First-principles data

r²SCAN predicts that monoclinic CdAlSiAs3(101) surface (P2_1, monoclinic) has a VBM depth below vacuum of 5.2 eV.